{"compound": "NiSi", "space_group": "Pnma", "system": "migration of the O interstitial, at the highest-energy transition state for diffusion along [010], O coordinated by 2 Si and 2 Ni", "method": "DFT (r2SCAN)", "shortest O-Si distance [Å]": 1.65, "shortest O-Ni distance [Å]": 2.11, "distance of O from the nearest ideal Si site [Å]": 1.32, "length of O's hop [Å]": 0.91}